We ran r²SCAN on an O atom (bonded to 3 Ga; 3.64 Å from the defect) at an O vacancy (charge +2; the missing O was bonded to 3 Ga; nearest metals Ga at 2.1 Å, Ga at 2.1 Å, Ga at 2.2 Å, Ga at 3.1 Å and Ga at 3.1 Å) in amorphous Ga2O3 (remark: such values missed their lab check; a learned potential made the glass) and found that its quadrupole coupling C_Q of ¹⁷O is 5.23 MHz and its field-gradient asymmetry η is 0.77.
When the band of the symmetric Ru-N stretch of NH2 bonded to two Ru (2 modes per cell) at the reacting site after the step N2H4 → NH2* + NH2* (N2H4 dissociates at its N-N bond) on adsorbate-free Ru(0001) (slab model with a cell area of 1.0 nm²) is calculated with rev-vdW-DF2 (remark: such values missed their lab check in r2SCAN+rVV10; the product may have lower forms), the harmonic wavenumber (intensity-weighted mean) is 499 cm-1.
We ran RPBE//rev-vdW-DF2 on Rh(CH2CHCH2)(CO)2 adsorbed on the Rh(211) surface precovered with 7.5 × 10^14 CO/cm² (periodic surface cell of 1.07 square nanometres) (remark: the same calculation in rev-vdW-DF2 missed its lab check on clean surfaces; the layer rearranges into a higher form than its reference, and a lower one may exist; it binds differently on the clean surface) and found that its change in adsorption energy from the clean surface (positive if weaker) is 3.17 eV.
When the reactant complex of the gas-phase oxidative addition Cu(hfac) + NH3 → CuH(hfac)(NH2) (singlet; hfac: hexafluoroacetylacetonate) is calculated with ωB97X-D3(BJ), the N-H distance (bond that the reaction breaks) is 1.02 Å, the N-H Mayer bond order (bond that the reaction breaks) is 0.97, the Cu-N distance (bond that the reaction forms) is 1.97 Å, the Cu-N Mayer bond order (bond that the reaction forms) is 0.51, the Cu-H distance (bond that the reaction forms) is 2.45 Å and the Cu-H Mayer bond order (bond that the reaction forms) is 0.00.
When the gas-phase ligand-exchange reaction RuCl4 + SiH(CH3)3 → RuHCl3 + SiCl(CH3)3 is calculated with ωB97X-D3(BJ) (remark: a ground state's spin is unsure), the Ru-Cl distance (reacting bond in the first reactant) is 2.16 Å, the Ru-Cl Mayer bond order (reacting bond in the first reactant) is 1.10 and the Hirshfeld charge on the Ru in the first reactant is 0.51 e.
We ran r2SCAN on HSE06 geometries on a Mn atom occupying a Si lattice site (Mn_Si) in zincblende SiC (3C, Q = +1, S = 1, pseudo-Td symmetry) (remark: may be spin-contaminated) and found that its net spin on all the C atoms is -0.48 electrons, its net spin on all the Mn atoms is 2.33 electrons and its net spin on all the Si atoms is 0.15 electrons.
We ran PW6B95-D3(BJ)//ωB97X-D3(BJ) on the gas-phase abstraction pathway from Zn(C2H5)2 + NH2 to Zn(C2H4)(C2H5) + NH3 (remark: the same calculation in ωB97M-V missed its lab check on activation energies) and found that its activation enthalpy at 298 K (from separated reactants, doublet path) is -32.6 kJ/mol.
We ran rev-vdW-DF2 on the band of the O-H stretch of weakly hydrogen-bonded OH bonded to Si (the lower in wavenumber of 2 such; one mode per cell) at the reacting site before the step O-HfI3* + H → O-HfI2* + HI (earlier: HfI4 binds at O-H and loses I as HI) on α-cristobalite SiO2(101) surface with 4.9 single silanol groups per nm² (slab model with a cell area of 1.6 nm²) and found that its mean length of the stretching bonds is 0.982 Å.
We ran rev-vdW-DF2 on near-surface F diffusion into the Si-terminated PtSi(011) slab (axis convention b < a < c, the least-bound F of an adlayer with θ(F) = 5.1 nm⁻² (4 per cell), other F atoms remaining on the surface, hop from the preferred site 0–2.37 Å deep to the preferred site 2.37–4.73 Å deep) (remark: not checked against measurements) and found that its overall barrier (without zero-point energy) is 1.85 eV, its zero-point correction to the barrier is -0.01 eV and its rate prefactor (300 °C) is 4e+12 s⁻¹.
We ran LAK on r2SCAN geometries on an H on metal at an O vacancy holding one H (charge +1) in amorphous In-Ga-Zn oxide (In:Ga:Zn = 5:1:6) (remark: such values missed their lab check, which had only other elements; a learned potential made the glass; some sites include a lasting rearrangement of the glass) and found that its size of the quadrupole coupling C_Q of ²H (mean over the 6 sites where it's bonded to 1 In and 1 Zn) is 0.049 MHz.
We ran r2SCAN+rVV10//rev-vdW-DF2 on Ni(CO)4* on Al/Ni-terminated NiAl(110) precovered with 12.8 Al*/nm² (periodic surface cell of 0.94 square nanometres) (remark: the same calculation in rev-vdW-DF2 missed its lab check on clean surfaces; the surface itself rearranges; an adsorbed state may be short-lived; the clean surface was searched harder than the layer) and found that its change in adsorption energy from the clean surface (positive if weaker) is 1.36 eV.
When the second saddle point for aqueous scission of the Si-N bond in Si(NH2)(OH)2-N(SiH3)2 by HF in the presence of HCl (silicon nitride cluster model) (3 further explicit waters, etchant at 1 mol/L, its parts already together, associative path; at this point: H transfer) is calculated with ωB97M-V/SMD//B3LYP-D4, the Si-N Wiberg bond order (bond to the leaving group) is 0.59, the intrinsic atomic orbital charge on the central Si is 1.86 e and the intrinsic atomic orbital charge on the leaving N is -1.21 e.